Relaxed structures from a DFT study of these cases:
- interstitial Cl in MoSi2 (I4/mmm)
- a neutral Mo vacancy in MoSi2 (I4/mmm)
- Cl trapped at a vacancy of Mo in MoSi2 (I4/mmm)
- a neutral Si vacancy in MoSi2 (I4/mmm)
- Cl trapped at a vacancy of Si in MoSi2 (I4/mmm)
- Cl migration by the interstitial mechanism in MoSi2 (I4/mmm); on the way Cl takes a site of Si and pushes that atom out

They can include metastable forms, forms that only their symmetry keeps from distorting, and reference structures, such as a clean host or a free molecule. Many lattices were held, and may come from another functional. Learned potentials proposed many of the starting structures, and made any amorphous part.

A supercell (1 Cl, 64 Mo and 128 Si atoms), relaxed in r2SCAN:
193
Lattice="12.8122 0 -7.8202 0 -12.8122 -7.8202 -12.8122 0 -7.8202" pbc="T T T"
Si 3.217 -12.799 -20.827
Si -0.002 -9.614 -20.841
Mo -1.601 -11.21 -19.549
Mo 1.603 -11.207 -19.549
Si -6.408 -12.805 -18.255
Si 3.205 -12.805 -18.255
Si 6.384 -12.803 -18.265
Si -3.208 -9.615 -18.267
Si 0.006 -9.615 -18.267
Si 3.206 -9.612 -18.263
Si 0.126 -6.45 -18.322
Si -1.602 -5.326 -17.147
Si -8.004 -11.204 -16.93
Si -4.805 -11.209 -16.929
Si -1.601 -11.208 -16.929
Si 1.602 -11.209 -16.929
Si 4.801 -11.204 -16.93
Si 7.991 -11.2 -16.922
Si -4.821 -8.019 -16.922
Si -1.601 -8.043 -16.927
Si 1.619 -8.019 -16.922
Si 4.809 -8.015 -16.93
Si 1.644 -4.816 -16.934
Cl -1.602 -3.206 -16.528
Mo -9.601 -12.797 -15.637
Mo -6.409 -12.804 -15.643
Mo -3.203 -12.803 -15.64
Mo 0 -12.803 -15.64
Mo 3.206 -12.804 -15.643
Mo 6.398 -12.797 -15.637
Mo -6.408 -9.61 -15.642
Mo -3.204 -9.599 -15.642
Mo 0.002 -9.598 -15.642
Mo 3.205 -9.61 -15.642
Mo 6.405 -9.608 -15.642
Mo 9.608 -9.62 -15.642
Mo -6.414 -6.422 -15.637
Mo -3.22 -6.397 -15.641
Mo 0.017 -6.397 -15.641
Mo 3.211 -6.422 -15.637
Mo 6.403 -6.415 -15.643
Mo 0.31 -3.203 -15.476
Si -8.005 -11.205 -14.355
Si -4.809 -11.207 -14.358
Si -1.602 -11.202 -14.356
Si 1.606 -11.207 -14.358
Si 4.803 -11.205 -14.355
Si -8.01 -8.014 -14.355
Si 4.807 -8.014 -14.355
Si 8.003 -8.012 -14.357
Si 4.806 -4.812 -14.354
Si -11.196 -11.2 -14.345
Si 7.993 -11.2 -14.345
Si 11.211 -11.221 -14.347
Si -4.819 -8.019 -14.345
Si -1.602 -7.997 -14.346
Si 1.616 -8.019 -14.345
Si -4.873 -4.845 -14.293
Si -1.602 -4.778 -14.298
Si 1.67 -4.845 -14.293
Si -1.601 -1.629 -14.299
Si 1.67 -1.562 -14.293
Si -6.425 -12.799 -13.033
Si -3.204 -12.804 -13.041
Si 0.001 -12.804 -13.041
Si 3.222 -12.798 -13.033
Si 6.392 -12.799 -13.007
Si -9.6 -9.616 -13.022
Si -6.415 -9.603 -13.022
Si -3.201 -9.604 -13.02
Si -0.002 -9.604 -13.02
Si 3.212 -9.603 -13.022
Si 6.397 -9.616 -13.023
Si 9.612 -9.614 -13.02
Si -9.59 -6.42 -13.033
Si -6.42 -6.42 -13.007
Si -3.21 -6.401 -13.001
Si 0.007 -6.402 -13.001
Si 3.218 -6.42 -13.007
Si 6.388 -6.42 -13.033
Si 9.608 -6.415 -13.041
Si -6.423 -3.203 -12.998
Si -3.233 -3.203 -12.981
Si 0.03 -3.203 -12.982
Si 3.22 -3.203 -12.998
Si 6.377 -3.203 -13.035
Si -3.209 -0.005 -13.002
Si 0.007 -0.005 -13.002
Mo 7.972 -4.826 -11.764
Mo -8.007 -11.203 -11.729
Mo -4.818 -11.197 -11.743
Mo -1.601 -11.209 -11.732
Mo 1.615 -11.197 -11.743
Mo 4.804 -11.203 -11.729
Mo 8.006 -11.207 -11.729
Mo -11.197 -8.022 -11.743
Mo -8.008 -8.016 -11.729
Mo -4.806 -8.012 -11.729
Mo -1.601 -8.008 -11.729
Mo 1.603 -8.012 -11.729
Mo 4.805 -8.016 -11.729
Mo 7.994 -8.022 -11.743
Mo 11.211 -8.009 -11.732
Mo -8.008 -4.814 -11.73
Mo -4.825 -4.82 -11.704
Mo -1.601 -4.81 -11.709
Mo 1.622 -4.82 -11.705
Mo 4.805 -4.814 -11.73
Mo -4.825 -1.586 -11.705
Mo -1.601 -1.596 -11.709
Mo 1.622 -1.586 -11.705
Mo 4.805 -1.592 -11.73
Si 9.432 -3.203 -10.572
Si -3.328 -12.769 -10.502
Si 0.125 -12.769 -10.502
Si 9.484 -6.45 -10.502
Si 3.226 -12.803 -10.445
Si -6.409 -9.607 -10.443
Si -3.208 -9.604 -10.447
Si 0.005 -9.604 -10.447
Si 3.206 -9.607 -10.443
Si 6.403 -9.612 -10.443
Si -9.587 -6.416 -10.445
Si -6.408 -6.414 -10.435
Si -3.204 -6.405 -10.435
Si 0.001 -6.405 -10.435
Si 3.205 -6.414 -10.435
Si 6.384 -6.415 -10.445
Si -9.582 -3.203 -10.448
Si -6.408 -3.203 -10.434
Si -3.212 -3.203 -10.431
Si 0.009 -3.203 -10.431
Si 3.205 -3.203 -10.434
Si 6.379 -3.203 -10.448
Si -3.204 -0.002 -10.435
Si 0.001 -0.002 -10.435
Si 11.211 -1.083 -9.326
Si -1.601 -11.176 -9.107
Si 1.619 -11.2 -9.102
Si -4.805 -8.01 -9.108
Si -1.601 -8.011 -9.109
Si 1.602 -8.01 -9.108
Si 4.801 -8.015 -9.11
Si -7.999 -4.806 -9.108
Si -4.808 -4.807 -9.103
Si -1.602 -4.808 -9.106
Si 1.605 -4.807 -9.103
Si 4.796 -4.806 -9.108
Si 7.965 -4.816 -9.114
Si -11.168 -1.591 -9.114
Si -7.999 -1.6 -9.108
Si -4.808 -1.599 -9.103
Si -1.602 -1.599 -9.106
Si 1.605 -1.599 -9.103
Si 4.796 -1.6 -9.108
Si 7.965 -1.591 -9.113
Mo 0.002 -9.62 -7.822
Mo 3.205 -9.608 -7.821
Mo -3.203 -6.416 -7.82
Mo 0 -6.416 -7.82
Mo 3.206 -6.415 -7.823
Mo -9.56 -3.203 -7.83
Mo -6.402 -3.203 -7.82
Mo -3.205 -3.203 -7.818
Mo 0.003 -3.203 -7.818
Mo 3.199 -3.203 -7.82
Mo 6.357 -3.203 -7.83
Mo -12.795 -0.009 -7.821
Mo 9.593 -0.009 -7.821
Mo 9.299 -3.203 -7.656
Si -1.601 -8.017 -6.536
Si 1.606 -8.012 -6.537
Si -4.814 -4.81 -6.543
Si -1.602 -4.812 -6.544
Si 1.612 -4.81 -6.543
Si 4.803 -4.812 -6.534
Si -8.006 -1.595 -6.534
Si -4.814 -1.596 -6.543
Si -1.601 -1.595 -6.544
Si 1.612 -1.596 -6.543
Si 4.803 -1.595 -6.534
Si 7.94 -1.562 -6.473
Si 0.001 -6.415 -5.221
Si -3.199 -3.203 -5.232
Si -0.003 -3.203 -5.232
Si 3.232 -3.203 -5.215
Mo -1.601 -4.823 -3.921
Mo 1.638 -4.826 -3.944
Mo -4.84 -1.581 -3.944
Mo -1.601 -1.584 -3.92
Mo 1.638 -1.581 -3.944
Mo 4.805 -1.592 -3.909
Si 0.177 -3.203 -2.752

A supercell (1 Cl, 64 Mo and 128 Si atoms), relaxed in r2SCAN:
193
Lattice="12.8122 0 -7.8202 0 -12.8122 -7.8202 -12.8122 0 -7.8202" pbc="T T T"
Si -3.218 -12.784 -20.836
Si 0.002 -12.753 -20.837
Si 3.221 -12.788 -20.837
Si 0.005 -9.606 -20.839
Mo -1.603 -11.202 -19.546
Mo 1.609 -11.206 -19.55
Mo -1.6 -8.007 -19.546
Si -6.407 -12.801 -18.26
Si 6.401 -12.801 -18.266
Si -3.201 -9.608 -18.259
Si -0.001 -9.611 -18.258
Si 3.214 -9.613 -18.267
Si 0.08 -6.491 -18.281
Si -3.224 -12.783 -18.246
Si 0.002 -12.783 -18.243
Si 3.225 -12.785 -18.248
Cl -1.574 -4.805 -17.15
Si -8 -11.211 -16.928
Si -4.809 -11.209 -16.928
Si -1.603 -11.207 -16.921
Si 1.605 -11.207 -16.926
Si 4.813 -11.211 -16.928
Si 8.003 -11.213 -16.928
Si -4.854 -8.051 -16.938
Si -1.599 -7.997 -16.929
Si 1.634 -8.038 -16.932
Si 4.835 -8.028 -16.944
Si 1.601 -4.805 -16.936
Mo 3.259 -6.434 -15.663
Mo -9.592 -12.802 -15.643
Mo -6.401 -12.808 -15.642
Mo 3.206 -12.81 -15.64
Mo 6.397 -12.805 -15.64
Mo 9.601 -12.794 -15.644
Mo -9.606 -9.612 -15.64
Mo -6.415 -9.617 -15.64
Mo -3.212 -9.627 -15.644
Mo 0.002 -9.626 -15.639
Mo 3.221 -9.62 -15.643
Mo 6.411 -9.614 -15.642
Mo 9.609 -9.608 -15.635
Mo -3.299 -6.5 -15.618
Mo 0.085 -6.507 -15.585
Mo 0.085 -3.103 -15.585
Si -11.202 -11.2 -14.355
Si -8.002 -11.207 -14.353
Si -4.808 -11.215 -14.353
Si -1.607 -11.221 -14.353
Si 1.61 -11.222 -14.355
Si 4.81 -11.215 -14.353
Si 8.004 -11.207 -14.353
Si 11.206 -11.201 -14.353
Si 1.659 -8.053 -14.374
Si -8.014 -8.01 -14.355
Si -4.827 -8.024 -14.35
Si -1.65 -8.049 -14.381
Si 4.832 -8.023 -14.355
Si 8.016 -8.008 -14.355
Si 2.025 -4.805 -14.404
Si 4.862 -4.805 -14.355
Si -1.651 -1.561 -14.381
Si 1.659 -1.557 -14.374
Si -4.888 -4.805 -14.349
Si -2.229 -4.805 -14.31
Si -0.085 -4.805 -13.779
Si -6.408 -12.802 -13.023
Si 3.213 -12.811 -13.023
Si 6.402 -12.806 -13.019
Si 0.002 -9.669 -13.016
Si -9.6 -9.611 -13.023
Si -6.41 -9.616 -13.019
Si -3.218 -9.638 -13.016
Si 3.221 -9.634 -13.017
Si 6.404 -9.619 -13.023
Si 9.605 -9.608 -13.019
Si 0.01 -6.848 -12.973
Si -3.268 -6.512 -12.976
Si 3.248 -6.463 -12.995
Si -9.605 -6.41 -13.023
Si -6.42 -6.418 -13.014
Si 6.413 -6.416 -13.018
Si 9.626 -6.393 -13.023
Si -6.42 -3.192 -13.014
Si 6.413 -3.193 -13.018
Si -3.268 -3.097 -12.976
Si 3.248 -3.146 -12.995
Si 0.01 -2.762 -12.973
Mo -1.618 -4.805 -11.778
Mo 1.599 -4.805 -11.768
Mo -8.003 -11.207 -11.729
Mo -4.81 -11.215 -11.731
Mo -1.603 -11.22 -11.726
Mo 1.609 -11.216 -11.729
Mo 4.809 -11.214 -11.729
Mo 8.003 -11.206 -11.731
Mo 1.637 -8.051 -11.706
Mo -11.196 -8.017 -11.741
Mo -8.003 -8.013 -11.735
Mo -4.82 -8.028 -11.719
Mo -1.63 -8.05 -11.698
Mo 4.809 -8.019 -11.729
Mo 7.996 -8.02 -11.743
Mo -11.207 -4.805 -11.721
Mo -8.008 -4.805 -11.732
Mo -4.813 -4.805 -11.72
Mo 4.806 -4.805 -11.732
Mo 8.006 -4.805 -11.726
Mo -4.82 -1.581 -11.718
Mo -1.63 -1.56 -11.698
Mo 1.637 -1.558 -11.706
Mo 4.81 -1.591 -11.729
Si 9.524 -6.491 -10.466
Si 9.525 -3.119 -10.466
Si 3.214 -12.809 -10.447
Si -6.407 -9.621 -10.44
Si -3.223 -9.638 -10.425
Si 0.002 -9.638 -10.423
Si 3.225 -9.637 -10.428
Si 6.401 -9.621 -10.446
Si -9.594 -6.409 -10.448
Si -6.401 -6.409 -10.443
Si -3.212 -6.411 -10.432
Si 0.001 -6.416 -10.44
Si 3.2 -6.405 -10.44
Si 6.4 -6.405 -10.441
Si -9.594 -3.201 -10.448
Si -6.401 -3.201 -10.443
Si -3.212 -3.199 -10.432
Si 0.001 -3.194 -10.44
Si 3.2 -3.205 -10.44
Si 6.4 -3.204 -10.441
Si -1.603 -11.215 -9.101
Si 1.605 -11.214 -9.105
Si -4.8 -8.012 -9.105
Si -1.605 -8.016 -9.098
Si 1.605 -8.017 -9.1
Si 4.799 -8.009 -9.11
Si -7.977 -4.805 -9.123
Si -4.801 -4.805 -9.108
Si -1.605 -4.805 -9.106
Si 1.602 -4.805 -9.114
Si 4.803 -4.805 -9.108
Si 8.002 -4.805 -9.115
Si -11.178 -1.572 -9.112
Si -7.977 -1.582 -9.123
Si -4.8 -1.597 -9.105
Si -1.605 -1.593 -9.098
Si 1.605 -1.593 -9.1
Si 4.799 -1.6 -9.11
Si 7.958 -1.558 -9.117
Si 11.214 -1.612 -9.109
Mo 0.002 -12.796 -7.819
Mo 0.001 -9.607 -7.815
Mo -6.394 -6.409 -7.82
Mo -3.2 -6.407 -7.826
Mo 0.001 -6.406 -7.835
Mo 3.196 -6.405 -7.824
Mo 6.387 -6.409 -7.824
Mo -9.554 -3.175 -7.842
Mo -6.394 -3.201 -7.819
Mo -3.2 -3.203 -7.826
Mo 0.001 -3.204 -7.835
Mo 3.196 -3.205 -7.824
Mo 6.387 -3.2 -7.824
Mo 9.513 -3.11 -7.798
Mo -3.203 -0.001 -7.815
Mo 0.001 -0.003 -7.815
Si -1.6 -8.009 -6.531
Si 1.601 -8.006 -6.535
Si -4.798 -4.805 -6.533
Si -1.599 -4.805 -6.532
Si 1.603 -4.805 -6.533
Si 4.795 -4.805 -6.535
Si -7.98 -1.586 -6.535
Si -4.797 -1.601 -6.535
Si -1.6 -1.601 -6.531
Si 1.601 -1.604 -6.535
Si 4.799 -1.6 -6.535
Si 7.985 -1.586 -6.53
Si -0.01 -6.392 -5.204
Si -3.187 -3.217 -5.202
Si -0.01 -3.217 -5.204
Si 3.207 -3.2 -5.203
Si -3.207 -0.001 -5.199
Si 0.005 -0.004 -5.199
Mo -1.598 -4.805 -3.933
Mo -4.817 -1.59 -3.922
Mo -1.6 -1.602 -3.905
Mo 1.616 -1.592 -3.921
Mo 4.809 -1.597 -3.915
Si 0.08 -3.119 -2.641
Si -3.201 -0.001 -2.618
Si -0.001 0.001 -2.618

A supercell (1 Cl, 63 Mo and 128 Si atoms), relaxed in r2SCAN:
192
Lattice="12.8122 0 -7.8202 0 -12.8122 -7.8202 -12.8122 0 -7.8202" pbc="T T T"
Si 0 -9.6 -20.843
Mo -1.601 -11.211 -19.561
Mo 1.601 -11.211 -19.56
Mo -4.809 -11.209 -19.544
Mo 4.809 -11.209 -19.544
Mo -1.604 -8.003 -19.544
Mo 1.604 -8.003 -19.544
Si -3.203 -9.609 -18.265
Si 0 -9.605 -18.266
Si 3.203 -9.609 -18.265
Si 0 -6.405 -18.261
Si -7.994 -11.203 -16.927
Si -4.805 -11.209 -16.927
Si -1.604 -11.208 -16.94
Si 1.604 -11.208 -16.94
Si 4.805 -11.209 -16.927
Si 7.994 -11.203 -16.927
Si -4.805 -8.008 -16.926
Si -1.603 -8.007 -16.927
Si 1.603 -8.007 -16.927
Si 4.805 -8.008 -16.926
Si -1.609 -4.818 -16.927
Si 1.609 -4.818 -16.927
Mo -9.579 -9.579 -15.628
Mo -6.4 -9.607 -15.636
Mo -3.203 -9.609 -15.64
Mo 0 -9.609 -15.645
Mo 3.203 -9.609 -15.64
Mo 6.4 -9.607 -15.636
Mo 9.579 -9.579 -15.628
Mo -6.406 -6.406 -15.638
Mo -3.206 -6.412 -15.636
Mo 0 -6.4 -15.636
Mo 3.205 -6.412 -15.636
Mo 6.406 -6.406 -15.638
Mo -3.233 -3.233 -15.628
Mo 0 -3.242 -15.628
Mo 3.233 -3.233 -15.628
Si -11.241 -11.241 -14.383
Si -4.807 -11.209 -14.352
Si -1.615 -11.198 -14.367
Si 1.615 -11.198 -14.367
Si 4.806 -11.209 -14.352
Si 11.24 -11.241 -14.383
Si -4.807 -8.006 -14.351
Si -1.603 -8.006 -14.352
Si 1.603 -8.006 -14.352
Si 4.806 -8.006 -14.351
Si -1.571 -1.571 -14.383
Si 1.572 -1.572 -14.383
Si -7.997 -11.199 -14.339
Si 7.997 -11.199 -14.339
Si -7.995 -7.995 -14.343
Si 7.995 -7.995 -14.343
Si -4.817 -4.817 -14.343
Si -1.613 -4.815 -14.339
Si 1.613 -4.815 -14.339
Si 4.817 -4.817 -14.343
Si -9.618 -9.618 -13.021
Si -6.404 -9.608 -13.014
Si -3.212 -9.6 -13.024
Si 0 -9.597 -13.021
Si 3.212 -9.6 -13.024
Si 6.404 -9.608 -13.014
Si 9.618 -9.618 -13.021
Si -9.608 -6.404 -13.014
Si -6.406 -6.406 -13.014
Si -3.204 -6.408 -13.014
Si 0 -6.405 -13.014
Si 3.204 -6.408 -13.014
Si 6.406 -6.406 -13.014
Si 9.608 -6.404 -13.014
Si -6.408 -3.204 -13.014
Si -3.195 -3.195 -13.021
Si 0 -3.212 -13.023
Si 3.194 -3.195 -13.021
Si 6.408 -3.204 -13.013
Si -3.212 0 -13.022
Si 0 0 -13.045
Si 3.212 0 -13.023
Mo -4.802 -11.209 -11.728
Mo -1.61 -11.202 -11.741
Mo 1.61 -11.202 -11.741
Mo 4.802 -11.209 -11.728
Mo -8.007 -8.007 -11.727
Mo -4.809 -8.004 -11.728
Mo -1.604 -8.011 -11.728
Mo 1.603 -8.011 -11.728
Mo 4.808 -8.004 -11.728
Mo 8.006 -8.007 -11.727
Mo -11.209 -4.802 -11.728
Mo -8.004 -4.809 -11.728
Mo -4.806 -4.806 -11.727
Mo -1.604 -4.809 -11.723
Mo 1.603 -4.809 -11.723
Mo 4.806 -4.806 -11.727
Mo 8.004 -4.809 -11.728
Mo 11.209 -4.802 -11.728
Mo -8.011 -1.604 -11.728
Mo -4.809 -1.604 -11.723
Mo -1.601 -1.601 -11.74
Mo 1.601 -1.601 -11.74
Mo 4.809 -1.604 -11.723
Mo 8.01 -1.603 -11.728
Si -3.233 -9.579 -10.45
Si 3.233 -9.579 -10.45
Si -9.579 -3.233 -10.45
Si 9.579 -3.233 -10.45
Si 0 0 -10.468
Si -6.412 -9.606 -10.439
Si 0 -9.626 -10.416
Si 6.412 -9.606 -10.439
Si -9.606 -6.412 -10.439
Si -6.406 -6.406 -10.44
Si -3.206 -6.401 -10.439
Si 0 -6.407 -10.441
Si 3.206 -6.401 -10.439
Si 6.406 -6.406 -10.44
Si 9.606 -6.412 -10.439
Si -6.401 -3.206 -10.439
Si -3.203 -3.203 -10.445
Si 0 -3.207 -10.446
Si 3.203 -3.203 -10.445
Si 6.401 -3.206 -10.439
Si -6.407 0 -10.441
Si -3.207 0 -10.446
Si 3.207 0 -10.446
Si 6.407 0 -10.441
Si -1.728 -11.084 -9.092
Si 1.728 -11.085 -9.092
Si -4.814 -7.999 -9.101
Si -1.609 -7.994 -9.107
Si 1.609 -7.994 -9.107
Si 4.814 -7.999 -9.101
Si -7.999 -4.814 -9.101
Si -4.805 -4.805 -9.106
Si -1.603 -4.805 -9.107
Si 1.603 -4.805 -9.107
Si 4.805 -4.805 -9.106
Si 7.998 -4.814 -9.101
Si -11.084 -1.728 -9.091
Si 11.085 -1.728 -9.092
Si -7.994 -1.609 -9.107
Si -4.805 -1.603 -9.107
Si -1.604 -1.604 -9.119
Si 1.604 -1.604 -9.119
Si 4.805 -1.603 -9.107
Si 7.994 -1.609 -9.107
Mo 0 -9.57 -7.808
Mo -3.206 -6.4 -7.816
Mo 0 -6.413 -7.816
Mo 3.205 -6.4 -7.816
Mo -6.4 -3.206 -7.816
Mo -3.203 -3.203 -7.82
Mo 0 -3.203 -7.825
Mo 3.203 -3.203 -7.82
Mo 6.4 -3.206 -7.816
Mo -9.571 0 -7.808
Mo -6.413 0 -7.816
Mo -3.203 0 -7.825
Mo 0 0 -7.842
Mo 3.203 0 -7.825
Mo 6.413 0 -7.816
Mo 9.57 0 -7.808
Si -1.613 -7.997 -6.519
Si 1.613 -7.997 -6.519
Si -4.807 -4.807 -6.531
Si -1.603 -4.807 -6.532
Si 1.603 -4.807 -6.532
Si 4.806 -4.806 -6.531
Si -7.997 -1.613 -6.519
Si -4.807 -1.603 -6.532
Si -1.615 -1.615 -6.547
Si 1.615 -1.615 -6.547
Si 4.807 -1.603 -6.532
Si 7.997 -1.613 -6.519
Si 0 0 -5.332
Si 0 -6.408 -5.193
Si -3.212 -3.212 -5.203
Si 0 -3.216 -5.201
Si 3.212 -3.212 -5.203
Si -6.408 0 -5.193
Si -3.216 0 -5.201
Si 3.216 0 -5.201
Si 6.407 0 -5.193
Mo -1.61 -1.61 -3.921
Mo 1.61 -1.61 -3.921
Si -0.001 0 -2.981
Si 0 -3.186 -2.596
Si -3.186 0 -2.596
Si 3.186 0 -2.596
Cl 0 -0.001 -0.906

A supercell (1 Cl, 64 Mo and 127 Si atoms), relaxed in r2SCAN:
192
Lattice="12.8122 0 -7.8202 0 -12.8122 -7.8202 -12.8122 0 -7.8202" pbc="T T T"
Si -0.001 -9.608 -20.835
Mo -1.603 -11.211 -19.551
Mo 1.6 -11.21 -19.552
Si -3.203 -9.608 -18.26
Si 0 -9.609 -18.261
Si 3.202 -9.61 -18.261
Si -0.001 -6.407 -18.26
Si -4.8 -11.21 -16.928
Si -1.602 -11.209 -16.928
Si 1.599 -11.208 -16.93
Si 4.806 -11.209 -16.93
Si 8.007 -11.21 -16.928
Si -7.928 -11.13 -16.895
Si -4.801 -8.004 -16.925
Si -1.602 -8.007 -16.928
Si 1.6 -8.008 -16.928
Si 4.805 -8.008 -16.928
Si -1.606 -4.808 -16.925
Si 1.601 -4.81 -16.928
Mo -6.395 -9.597 -15.629
Mo -3.203 -9.607 -15.638
Mo -0.004 -9.605 -15.644
Mo 3.203 -9.605 -15.645
Mo 6.408 -9.606 -15.642
Mo 9.608 -9.608 -15.638
Mo -6.406 -6.405 -15.638
Mo -3.204 -6.406 -15.639
Mo -0.002 -6.407 -15.638
Mo 3.203 -6.402 -15.641
Mo 6.407 -6.407 -15.638
Mo -3.205 -3.204 -15.638
Mo -0.012 -3.214 -15.63
Si -1.603 -11.208 -14.353
Si 1.595 -11.205 -14.355
Si 4.808 -11.206 -14.354
Si 8.008 -11.209 -14.353
Si -1.602 -8.008 -14.351
Si 1.599 -8.007 -14.353
Si 4.805 -8.007 -14.353
Si 8.007 -8.008 -14.351
Si -4.806 -4.804 -14.351
Si -11.203 -11.218 -14.348
Si -8.015 -11.217 -14.346
Si -4.799 -11.207 -14.348
Si 11.204 -11.207 -14.349
Si -8.005 -8.001 -14.348
Si -4.797 -7.999 -14.346
Si -1.61 -4.812 -14.346
Si 1.598 -4.81 -14.348
Si 4.808 -4.811 -14.348
Si -1.608 -1.604 -14.348
Si 1.608 -1.594 -14.347
Si 3.198 -12.809 -13.082
Si -9.61 -9.605 -13.017
Si -6.406 -9.608 -13.014
Si -3.203 -9.608 -13.017
Si 0.006 -9.616 -13.022
Si 3.201 -9.604 -13.029
Si 6.399 -9.615 -13.022
Si 9.609 -9.608 -13.017
Si -9.61 -6.404 -13.018
Si -6.406 -6.406 -13.017
Si -3.204 -6.406 -13.016
Si -0.001 -6.406 -13.017
Si 3.203 -6.407 -13.018
Si 6.406 -6.406 -13.017
Si 9.609 -6.406 -13.016
Si -6.412 -3.197 -13.022
Si -3.204 -3.203 -13.017
Si -0.001 -3.204 -13.015
Si 3.203 -3.207 -13.017
Si 6.407 -3.204 -13.014
Si -3.205 0 -13.018
Si -0.005 0 -13.018
Si 3.203 0 -13.023
Mo -8.007 -11.21 -11.732
Mo -4.804 -11.211 -11.73
Mo -1.605 -11.21 -11.73
Mo 1.577 -11.186 -11.748
Mo 4.822 -11.192 -11.739
Mo 8.009 -11.21 -11.73
Mo -11.21 -8.006 -11.73
Mo -8.009 -8.006 -11.73
Mo -4.804 -8.006 -11.727
Mo -1.602 -8.007 -11.729
Mo 1.601 -8.004 -11.73
Mo 4.804 -8.006 -11.73
Mo 8.007 -8.008 -11.729
Mo 11.209 -8.006 -11.728
Mo -8.008 -4.805 -11.73
Mo -4.806 -4.804 -11.729
Mo -1.604 -4.806 -11.727
Mo 1.602 -4.805 -11.73
Mo 4.803 -4.806 -11.73
Mo 8.009 -4.806 -11.727
Mo -7.993 -1.616 -11.735
Mo -4.805 -1.602 -11.73
Mo -1.604 -1.6 -11.73
Mo 1.6 -1.602 -11.732
Mo 4.805 -1.602 -11.732
Si -6.407 -9.609 -10.441
Si -3.204 -9.609 -10.44
Si -0.015 -9.595 -10.448
Si 3.201 -9.609 -10.445
Si 6.419 -9.595 -10.447
Si -9.61 -6.407 -10.443
Si -6.406 -6.407 -10.44
Si -3.203 -6.406 -10.439
Si -0.001 -6.405 -10.44
Si 3.202 -6.405 -10.443
Si 6.406 -6.405 -10.44
Si 9.609 -6.406 -10.439
Si -9.611 -3.208 -10.444
Si -6.393 -3.216 -10.447
Si -3.203 -3.203 -10.44
Si 0 -3.202 -10.441
Si 3.202 -3.201 -10.44
Si 6.405 -3.202 -10.44
Si 9.608 -3.203 -10.44
Si -6.4 0.001 -10.443
Si -3.202 0.001 -10.443
Si 0.001 0 -10.441
Si 3.202 0 -10.444
Si 6.404 0 -10.44
Si -1.606 -11.212 -9.109
Si 1.523 -11.133 -9.08
Si -4.805 -8.007 -9.108
Si -1.605 -8.004 -9.105
Si 1.602 -8.003 -9.109
Si 4.803 -8.003 -9.108
Si -8.008 -4.81 -9.107
Si -4.801 -4.808 -9.105
Si -1.602 -4.804 -9.108
Si 1.6 -4.804 -9.108
Si 4.805 -4.804 -9.108
Si 8.007 -4.804 -9.108
Si -11.291 -1.681 -9.077
Si -7.925 -1.684 -9.073
Si -4.799 -1.601 -9.107
Si -1.602 -1.602 -9.108
Si 1.599 -1.603 -9.11
Si 4.806 -1.603 -9.109
Si 8.007 -1.602 -9.108
Si 11.206 -1.6 -9.109
Mo -0.011 -9.598 -7.81
Mo 3.203 -9.609 -7.82
Mo -3.204 -6.406 -7.819
Mo -0.002 -6.405 -7.818
Mo 3.203 -6.409 -7.821
Mo -9.609 -3.202 -7.82
Mo -6.394 -3.215 -7.808
Mo -3.203 -3.204 -7.818
Mo -0.004 -3.206 -7.823
Mo 3.203 -3.205 -7.824
Mo 6.408 -3.205 -7.822
Mo -9.607 -0.001 -7.834
Mo -6.407 0 -7.82
Mo -3.207 0 -7.821
Mo -0.004 0 -7.826
Mo 3.202 0.001 -7.823
Mo 6.408 0 -7.823
Mo 9.612 0 -7.821
Si -1.61 -8 -6.526
Si 1.598 -8.002 -6.528
Si -4.797 -4.813 -6.525
Si -1.601 -4.804 -6.53
Si 1.599 -4.805 -6.533
Si 4.805 -4.805 -6.533
Si -8.014 -1.595 -6.525
Si -4.799 -1.605 -6.527
Si -1.603 -1.603 -6.533
Si 1.596 -1.605 -6.534
Si 4.807 -1.605 -6.533
Si 8.008 -1.603 -6.533
Si -0.001 -6.406 -5.197
Si -3.203 -3.203 -5.196
Si 0.006 -3.196 -5.202
Si 3.201 -3.207 -5.208
Si -6.402 0 -5.196
Si -3.202 0 -5.197
Si -0.006 0.001 -5.209
Si 6.41 0.001 -5.208
Mo -1.602 -4.804 -3.909
Mo 1.601 -4.807 -3.91
Mo -4.804 -1.6 -3.909
Mo -1.604 -1.601 -3.91
Mo 1.58 -1.622 -3.923
Si -0.015 -3.216 -2.627
Si -3.204 0.001 -2.623
Si 0.001 0.001 -2.625
Cl 3.219 -0.011 -2.487
Mo 0 0 0.001
